Simulation summary

At the EAM (force field) level, the Co-Ag-Pd compound Co4AgPd3 in R-3m shows a Hill shear modulus of 60.29 GPa, a Hill Young's modulus EH of 163.3 GPa, an elastic tensor component C11 of 283.8 GPa, an elastic tensor component C12 of 144.7 GPa, an elastic tensor component C13 of 129.4 GPa and an elastic tensor component C33 of 303.4 GPa.
According to DFT (LDA), the (11-20) facet of rhombohedral GeSe in R3m (21.5 Å film) (remark: doubtful: it includes the strain energy of another functional's geometry) has a surface energy γ of 0.5 J m-2.
According to DFT-PBEsol, IrPtNi2Si4 in Pm has a unit-cell parameter a of 5.237 Å, a b of 3.449 Å, a unit cell dimension c of 5.881 Å and a β (conventional cell) of 90.18 deg.
According to optB88-vdW, Sc2Pt3Si2 (scandium platinum silicide) in Pbam has an average DOS within approximately ±0.4 eV of the Fermi level of 0.225 states/eV per atom.